First-principles data

CaAl2Si2-type BaMg$_2$As$_2$ [P$\bar{3}$m1] by DFT-HSE06 => theoretical electronic band gap 1.68 eV
KGeSiH [P3m1] by DFT-HSE06 => theoretical electronic band gap 2.21 eV
monoclinic MgSiI$_4$ [P2/c] by DFT-HSE06 => theoretical electronic band gap 2.84 eV
LiAsO3 [C2/c] by DFT-HSE06 => theoretical electronic band gap 5.31 eV
hexagonal AcS [P6$_3$/mmc] by r2SCAN+rVV10 => theoretical electronic band gap 0.00 eV
monoclinic Al$_4$Hf$_3$S$_{12}$ [C2/m] by DFT-HSE06 => theoretical electronic band gap 1.98 eV
monoclinic LiBiO$_2$ [C2/c] by DD-r2SCANH with spin-orbit coupling => theoretical electronic band gap 2.94 eV
tetragonal Li$_4$SnS$_4$ [I$\bar{4}$2m] by DFT-HSE06 => theoretical electronic band gap 3.81 eV; vs experiment: Li4SnS4 (orthorhombic, Pnma): band gap 3.54 eV
NaLi2LaH6 [Fm-3m] by DFT-PBE => theoretical electronic band gap 2.29 eV
cubic spinel Zn2GeO4 [Fd-3m] by DFT-HSE06 => theoretical electronic band gap 3.47 eV; vs experiment: Zn2GeO4 (R-3): band gap 4.68 eV
orthorhombic Tl$_3$SbTeSe$_2$ [P2$_1$2$_1$2$_1$] by HSE06+D3 => theoretical electronic band gap 1.23 eV
orthorhombic HgUO$_4$ [Cmmm] by DFT-HSE06 => theoretical electronic band gap 3.42 eV